DFT results

vdW-DF-C09 predicts that monoclinic intermetallic Mg2Pd5Ag4Au (Cm) has an electronic density of states near the Fermi level (within about 0.4 eV) of 0.340 states/eV per atom.

DFT (PBEsol) gives trigonal barium yttrium sulfide Ba2YS3 (P-3m1) a volume of 26.9 Å³/atom.

HISS gives an atomically thin sheet of monoclinic V2Pt3Se5Te5 (Cm) (2 layers) a total magnetic moment per atom of 0.13 Bohr magnetons per atom.

DFT (r2SCAN) gives a V(O)^0 center (site 2 of 2) in monoclinic Ti6C2NO3 (C2/m) (36-atom cell, from the pure elements) an E_f of 5.14 eV.

MACE-MPA-0 (machine-learned potential) predicts that orthorhombic barium copper oxide Ba3Cu2O5 (Immm) (remark: without LO-TO splitting) has a highest-frequency Γ mode without LO–TO splitting of 448 cm-1.

PBEsol+SOC predicts that the hexagonal neptunium(III) bromide (0001) surface (P63/m) (6.5 Å film) has a total magnetic moment per atom of 0.92 Bohr magnetons per atom.

DFT (r2SCAN) gives the NiAs-type scandium monotelluride (11-20) surface (14.1 Å film) a surface formation energy of 0.76 J/m^2.

DFT (PBEsol) gives a P(Si) center (site 4 of 5) in monoclinic tin silicide Sn7Si5 (Pm) (1 in 10) a calculated HOMO-LUMO gap of 0.000 eV.

hybrid DFT (HSE06) gives a neutral Sn vacancy (4-fold site) in La2Ir4Sn3Sb (P-4m2) (30-atom cell, from the pure elements) (remark: doubtful: it includes the strain energy of another functional's geometry) an E_f of 2.51 eV.

DD-r2SCANH predicts that AsSeBr (P21/m) has a calculated electronic band gap of 1.73 eV.

DFT (PBEsol) predicts that the tetragonal intermetallic La5In3 (101) surface (I4/mcm) (11.0 Å film) has an electronic density of states near the Fermi level (within about 0.2 eV) of 1.216 states/eV per atom.

DFT (r2SCAN) predicts that a Bi(In) center in rock-salt indium(II) telluride (1 in 16) (remark: doubtful) has a substitution energy of 0.64 eV.